We ran rVV10 on a nanosheet of CoSe and found that its work function Φ is 4.54 eV.